Calculated properties

We ran r²SCAN+rVV10 on monoclinic InSbS (C2/m) (at 600 K) and found that its phonon thermal conductivity in the a direction inside one 100 nm grain is 0.61 W/m·K, its κ$_{L}$ along b in a single 100 nm grain is 3.3 W/m·K and its lattice thermal conductivity along the c axis within a single 100 nm grain is 0.96 W/m·K. When MgCoO2 (P21/m) (at 300 K) is calculated with r²SCAN+U, the phonon thermal conductivity in the a direction inside one 100 nm grain is 7.3 W/m·K, the κ$_{L}$ along b in a single 100 nm grain is 11 W/m·K and the lattice thermal conductivity along the c axis within a single 100 nm grain is 8.1 W/m·K. We ran DFT (r2SCAN) on rhombohedral ErRbO$_{2}$ (R$\bar{3}$m) (at 300 K) and found that its phonon thermal conductivity in the a direction inside one 100 nm grain is 8.2 W/m·K, its κ$_{L}$ along b in a single 100 nm grain is 8.2 W/m·K and its lattice thermal conductivity along the c axis within a single 100 nm grain is 3.5 W/m·K. When orthorhombic VCuK$_{2}$S$_{4}$ (Fddd) (at 300 K) is calculated with r²SCAN+rVV10, the phonon thermal conductivity in the a direction inside one 100 nm grain is 1.9 W/m·K, the κ$_{L}$ along b in a single 100 nm grain is 0.66 W/m·K and the lattice thermal conductivity along the c axis within a single 100 nm grain is 0.51 W/m·K. We ran DFT (r2SCAN) on orthorhombic Sr2Ge (Pnma) (at 300 K) and found that its phonon thermal conductivity in the a direction inside one 100 nm grain is 0.98 W/m·K, its κ$_{L}$ along b in a single 100 nm grain is 1.0 W/m·K and its lattice thermal conductivity along the c axis within a single 100 nm grain is 1.1 W/m·K. When orthorhombic Mg$_{3}$CaO$_{4}$ (Pmmm) (at 300 K) is calculated with DFT (r2SCAN), the phonon thermal conductivity in the a direction inside one 100 nm grain is 9.1 W/m·K, the κ$_{L}$ along b in a single 100 nm grain is 5.9 W/m·K and the lattice thermal conductivity along the c axis within a single 100 nm grain is 5.8 W/m·K. When hexagonal Pb$_{2}$BO$_{3}$F (P6$_{3}$/m) (at 300 K) is calculated with DFT (r2SCAN), the phonon thermal conductivity in the a direction inside one 100 nm grain is 0.83 W/m·K, the κ$_{L}$ along b in a single 100 nm grain is 0.83 W/m·K and the lattice thermal conductivity along the c axis within a single 100 nm grain is 0.53 W/m·K. When trigonal PdCaSeO$_{6}$ (P312) (at 600 K) is calculated with DFT (r2SCAN), the phonon thermal conductivity in the a direction inside one 100 nm grain is 7.1 W/m·K, the κ$_{L}$ along b in a single 100 nm grain is 7.1 W/m·K and the lattice thermal conductivity along the c axis within a single 100 nm grain is 2.3 W/m·K. We ran DFT (r2SCAN) on monoclinic NaCa$_{2}$Al$_{2}$(PO$_{4}$)$_{2}$(OH)F$_{4}$·2H$_{2}$O (P2$_{1}$/m) (at 600 K) and found that its phonon thermal conductivity in the a direction inside one 100 nm grain is 1.7 W/m·K, its κ$_{L}$ along b in a single 100 nm grain is 1.8 W/m·K and its lattice thermal conductivity along the c axis within a single 100 nm grain is 1.5 W/m·K. When delafossite RhAgO$_{2}$ (at 600 K) is calculated with DFT (r2SCAN), the phonon thermal conductivity in the a direction inside one 100 nm grain is 21 W/m·K, the κ$_{L}$ along b in a single 100 nm grain is 21 W/m·K and the lattice thermal conductivity along the c axis within a single 100 nm grain is 11 W/m·K. When tetragonal NiCa$_{2}$N$_{2}$ (I4/mmm) (at 600 K) is calculated with DFT (r2SCAN), the phonon thermal conductivity in the a direction inside one 100 nm grain is 4.5 W/m·K, the κ$_{L}$ along b in a single 100 nm grain is 4.5 W/m·K and the lattice thermal conductivity along the c axis within a single 100 nm grain is 7.0 W/m·K. When Sr2MnAs2 (Ibam) (at 300 K) is calculated with r²SCAN+rVV10, the phonon thermal conductivity in the a direction inside one 100 nm grain is 1.8 W/m·K, the κ$_{L}$ along b in a single 100 nm grain is 1.6 W/m·K and the lattice thermal conductivity along the c axis within a single 100 nm grain is 2.8 W/m·K. We ran DFT (r2SCAN) on orthorhombic SnCu$_{2}$Se$_{2}$S (Cmc2$_{1}$) (at 300 K) and found that its phonon thermal conductivity in the a direction inside one 100 nm grain is 2.2 W/m·K, its κ$_{L}$ along b in a single 100 nm grain is 2.1 W/m·K and its lattice thermal conductivity along the c axis within a single 100 nm grain is 2.4 W/m·K. We ran r²SCAN+rVV10 on Ba2MgP2 (Cmc21) (at 300 K) and found that its phonon thermal conductivity in the a direction inside one 100 nm grain is 2.9 W/m·K, its κ$_{L}$ along b in a single 100 nm grain is 1.1 W/m·K and its lattice thermal conductivity along the c axis within a single 100 nm grain is 1.7 W/m·K. When La(CN2)F (Cmcm) (at 300 K) is calculated with DFT (r2SCAN), the phonon thermal conductivity in the a direction inside one 100 nm grain is 2.4 W/m·K, the κ$_{L}$ along b in a single 100 nm grain is 2.3 W/m·K and the lattice thermal conductivity along the c axis within a single 100 nm grain is 2.5 W/m·K. When orthorhombic BaSeS$_{3}$ (Pnma) (at 300 K) is calculated with r²SCAN+rVV10, the phonon thermal conductivity in the a direction inside one 100 nm grain is 0.82 W/m·K, the κ$_{L}$ along b in a single 100 nm grain is 1.1 W/m·K and the lattice thermal conductivity along the c axis within a single 100 nm grain is 0.97 W/m·K.